First-principles data

Compound & System & Functional & Remark & Log10 of the net rate per site in s⁻¹, ignoring competing reactions (150 °C) & Log10 of the net rate per site in s⁻¹, ignoring competing reactions (250 °C) & Log10 of the net rate per site in s⁻¹, ignoring competing reactions (350 °C) \\
\hline
amorphous SiO2 film surface with an areal OH density of 4.1/nm² & reaction O-[C3H9Si]* + Ru(dmpd)2 → O-Ru(dmpd)* + [C3H9Si]dmpd (Ru(dmpd)2 = bis(2,4-dimethylpentadienyl)ruthenium) at a full inhibitor layer of (dimethylamino)trimethylsilane (bound by SiMe3(NMe2) + H* → SiC3H9* + C2H7N; 2.8 per nm²), less one molecule per cell,, 1.45 nm² surface unit cell, gas-phase pressure of 10 Pa & transition-state theory on HSE06-D3(BJ)//r2SCAN+rVV10 & not checked against measurements; from a constrained structure, not a true saddle; one patch of a glass that a learned potential made; the final products' energy is unknown; the slab has a lower form; with estimated vibrations & -28.0 & -22.9 & -19.4 \\